Computed values

compound  symmetry  method  formation energy [eV per atom]  measured
LaPt2Si  Cmcm, #63  DFT (PBE)  -1.1  -
CrSb3  Im-3, #204  r2SCAN meta-GGA  -0.1  -
LiSn2As2  P-3m1, #164  r2SCAN meta-GGA  -0.2  -
claudetite II (As2O3)  -  r2SCAN+D4  -1.3  formation enthalpy -313 kcal/mol for As4O6 (monoclinic, 298 K)
Dy3CoGaS7  P6_3, #173  r2SCAN meta-GGA  -1.7  -
D022 VNi3  -  DFT (PBE)  -0.2  -
EuAuIn4  Cmcm, #63  r2SCAN meta-GGA  -0.5  -
Ni2BeBi  P4/nmm  r2SCAN+rVV10  -0.2  -
KTlH2S2  I4/m, #87  r2SCAN meta-GGA  -0.6  -
HfTa2Ge  I4_1/amd, #141  DFT (PBE)  -0.4  -
KAsO3  P2_12_12_1, #19  r2SCAN meta-GGA  -1.7  -
CdPtO3  P6_322, #182  HSE06 hybrid DFT  -0.6  -
UPd2Cd2  I4/mmm  r2SCAN meta-GGA  -0.3  -
LiNbO3-type MgSnO3  -  vdW-DF-cx  -2.2  -
KLaGeSe4  P2_1, #4  DFT (PBE)  -1.2  -
PbCr2Se4  P2/m  r2SCAN meta-GGA  -0.7  -
Ho5In3  I4/m, #87  r2SCAN meta-GGA  -0.5  -
ReO3  P6_3/mmc, #194  DFT (PBE)  -1.2  ReO3 (Pm-3m): formation enthalpy -605 kJ/mol
CaBe(CO3)2  I-42d, #122  r2SCAN meta-GGA  -2.1  -
Pb(OH)2  Fdd2, #43  r2SCAN meta-GGA  -1.1  Pb(OH)2 (phase not stated): formation enthalpy -515.9 kJ/mol (298 K)
Li2Fe5S8  P-4  r2SCAN+rVV10  -0.7  -
FeO2  I-42d, #122  r2SCAN meta-GGA  -1.2  -
Sm2RhAg  Fm-3m  DFT (PBE)  -0.5  -
tetragonal BiOBr  -  r2SCAN meta-GGA  -1.2  formation enthalpy -297 kJ/mol